Calculated properties

compound  space group  case  theory  remark  result
bare ruthenium(0001)  -  reaction HfI4 → HfI3* + I* at a full inhibitor layer of pyridine (bound by pyridine → pyridine*; 2.5 per nm²), less one molecule per cell,, 1.57 nm² cell, gas at 10 Pa  transition-state theory on r2SCAN+rVV10  not checked against measurements; other bonds change too; the inhibitors move aside, over an unknown barrier; the product can fall back, so it assumes a further step that takes 1 s; with estimated vibrations  log10(net TOF / s⁻¹) at 150 °C, without competing reactions -0.7; log10(net TOF / s⁻¹) at 250 °C, without competing reactions -0.4; log10(net TOF / s⁻¹) at 350 °C, without competing reactions -0.3
Si(001)-(2×1) with SB steps having rebonded edges and H passivation away from the reaction site  -  reaction CH3* + H* → CH4(g) (recombinative desorption) at the two atoms of the upper terrace's last dimer (Ge-CH3 and Ge-H), 4.73 nm² cell  rev-vdW-DF2//r2SCAN+rVV10  not checked against measurements  reaction energy ΔEr to the isolated products 0.80 eV; reaction energy ΔE before by-product desorption, products adsorbed 0.64 eV; desorption energy E_des (gaseous product) 0.16 eV
α-cristobalite SiO2(101) with 4.9 single silanols per nm²  -  surface O atom (bonded to H and Si, and to Hf of the adsorbate; level with the adsorbate-free surface's top heavy atom) beside the adsorbed product of the step O-HfCl3* + NH3 → O-HfCl2(NH2)* + HCl (earlier: HfCl4 binds at O-H and loses Cl as HCl), coverage 0.61 per nm²  HSE06 ΔSCF on r2SCAN+rVV10 geometries  its lab check passed, but had no case like this; the product may have lower forms  O 1s XPS peak position on a binding-energy scale zeroed at the adsorbate-free surface's vacuum level and calibrated with one measured line 539.56 eV; O 1s binding energy shift relative to the substrate peak 1.61 eV
a-HfO2 with a surface OH coverage of 6.7 per nm²  -  reaction O-H* + HfCp2Cl2 → O-Hf(C5H5)Cl2* + CpH (HfCp2Cl2 = dichlorobis(cyclopentadienyl)hafnium) at a full inhibitor layer of (dimethylamino)trimethylsilane (bound by SiMe3(NMe2) + H* → SiC3H9* + C2H7N; 2.5 per nm²), less one molecule per cell,, 1.19 nm² cell  ωB97M-V//r2SCAN+rVV10  not checked against measurements; from a constrained structure, not a true saddle; one patch of a glass that a learned potential made  ETS − E(separated reactants) 1.24 eV; transition-state energy relative to the adsorbed state 2.48 eV; shift of the transition-state energy by the inhibitor, inhibited less uninhibited surface, each at its best site 1.90 eV
an O vacancy with added H near the interface of amorphous Al2O3 on amorphous In3GaZn2O8  -  5.2 Å into the amorphous Al2O3 from interface 1  r²SCAN  one site in one model; one charge is only metastable; the passivant doesn't stay bonded at the defect; includes a wider rearrangement of the stack; the same calculation in HSE06 missed its lab check  ε(+3/+1) − E_VBM, a-In3GaZn2O8 1.99 eV
bixbyite In2O3  Ia-3  Cu on In's site, in its lowest form at each charge  HSEsol  its two charges lie on unlike sites or axes; not checked against measurements  E(0/-) - E_VBM 1.77 eV; shift per unit pressure of the (0/-1) defect level measured from the valence band edge, ET − EV 34 meV/GPa; d[EC − ε(0/-1)]/dP 1 meV/GPa
the gas-phase dissociation W(NO)⁺ → W + NO⁺  -  -  ωB97M-V//ωB97X-D3(BJ)  not checked against measurements; a ground state's spin is unsure  D(0 K) 4.14 eV
the gas-phase reaction MgCpEt → MgCp + Et  -  -  a collision-limit estimate on CCSD(T)//PBE0-D3(BJ)  not checked against measurements  log10 of the upper limit to the high-pressure-limit rate constant (s⁻¹) at 200 °C -8.3; log10 of the upper limit to the high-pressure-limit rate constant (s⁻¹) at 300 °C -3.6; log10 of the upper limit to the high-pressure-limit rate constant (s⁻¹) at 400 °C -0.3
Ta(NH2)F3_ads → Ta(HF)(NH)F2_ads on TaN(10-11) (ε phase, N surface termination)  -  -  RPBE//rev-vdW-DF2  this method puts whole depositions too far uphill  surface reaction energy ΔE, each adsorbate in its own cell 1.31 eV
amorphous InGaZnO4  -  Ga atom (bonded to 4 O; to 5 O without the defect; 1.09 Å from the defect) at an O vacancy (charge 0; the missing O was bonded to 2 Ga and 1 Zn; nearest metals Ga at 1.1 Å, Zn at 2.1 Å, Ga at 2.8 Å, Ga at 3.0 Å and Ga at 3.2 Å)  HSE06 on r2SCAN geometries  such values missed their lab check; a learned potential made the glass; the sign means little, as η is near 1  ⁷¹Ga quadrupolar coupling constant C_Q -22.4 MHz
Mg_ad on free-standing ML h-BN  -  -  r2SCAN+rVV10  not checked against measurements  E_f (q = 0) vs. hcp Mg 1.68 eV
the gas-phase dissociation Ti(NH2)3(NMe2)⁺ → Ti(NH2)3⁺ + NMe2  -  -  ωB97M-V//ωB97X-D3(BJ)  not checked against measurements  D(0 K) 2.37 eV